Calculated properties

According to r2SCAN meta-GGA, Y2ZrS5 [Pnma, orthorhombic] (at 300 K) has a lattice thermal conductivity of 3.3 W/(m K), a k_L (no isotope scattering) of 3.3 W/(m K), a polycrystalline lattice thermal conductivity (100 nm grain size) of 2.3 W/(m K), a lattice thermal diffusivity of 1.8 mm²/s, an isochoric heat capacity per unit volume of 1.85 MJ/(m³ K) and a heat-capacity-weighted anharmonic linewidth-to-frequency ratio in percent of 1.7.
At the r2SCAN+U+rVV10 level, CoMnO4 [Pmc21] (at 600 K) shows a lattice thermal conductivity along the a axis of 72 W/(m K), a κ_lat (b axis) of 64 W/(m K) and a LTC along the c-axis of 2.2 W/(m K).